Computed values

Crystal  Symmetry  Theory  Result
rhombohedral LaClBrI  R3m, rhombohedral  r2SCAN+D3(BJ)  lowest optical phonon frequency at Γ (imaginary shown as negative) 66.54 cm^-1
tetragonal W2TaMo3  P4mm, tetragonal  PBEsol  lowest optical phonon frequency at Γ (imaginary shown as negative) 89.10 cm^-1; phonon-limited in-plane resistivity ρab at 300 K 4.784 uOhm cm; phonon contribution to the c-axis resistivity at 300 K 5.287 uOhm cm; total EPC strength λ 0.256; conduction-electron mean free path at 300 K 18.36 nm
tetragonal CaAgAs  I4/mmm, tetragonal  HSE06  lowest optical phonon frequency at Γ (imaginary shown as negative) 71.76 cm^-1
orthorhombic tungsten dichloride dioxide  Cmcm, orthorhombic  rVV10  lowest optical phonon frequency at Γ (imaginary shown as negative) 25.31 cm^-1